vdW-DF-cx gives ZrPdGa (space group P63/mmc) a volume of 17 Å³ per atom. MS2 predicts that fluorite-type CuAl2 (space group Fm-3m) (remark: doubtful: it includes the strain energy of another functional's geometry) has a formation energy of -0.2 eV per atom. As measured, CuAl2 (I4/mcm) has a formation enthalpy of -9.75 kcal/mol (298 K). r²SCAN gives Ti6AlSn (space group P-3m1) (superlattice, 2/2 stacking) a density of 5.211 g/cm³, a mean distance to the nearest neighbour of 2.851 Å, a lattice constant a of 5.826 Å, a lattice constant c of 9.385 Å, a mean distance from Al to its 12 nearest neighbours of 2.878 Å and a mean distance from Sn to its 12 nearest neighbours of 2.915 Å. vdW-DF3-opt2 gives ordered PtPdSi0.5Ge0.5 (space group P4/nmm) (superlattice, 2/2 stacking) (remark: doubtful: it includes the strain energy of another functional's geometry) a formation energy of -0.5 eV per atom.